DFT results

Within DFT-HSE06, C8H8Cl2N4 [#2] is found to have a calculated direct band gap of 4.11 eV and a calculated electronic band gap E_g with SOC included of 4.11 eV.
Within DFT-r2SCAN, GaGe2Si [#122] is found to have a real part of the dielectric function at 633 nm of 0.63 and an imaginary part of the relative permittivity at 633 nm of 3.3.
Within DFT-r2SCAN, La4Sn5Ge2 [#10] is found to have a worst-axis resistivity scaling figure of merit ρ_0 × λ of 38.6 ×10⁻¹⁶ Ω m².
Mg3Au [#194] was studied in DFT-r2SCAN, where its hyperbolic bandwidth equals 0.00 eV and its average interband ε₂ between 800 and 2500 nm equals 22.